Computed values

1. RaSnF6 [R-3], (11-20) surface, 7.6 Å film: PBEsol IP 9.24 eV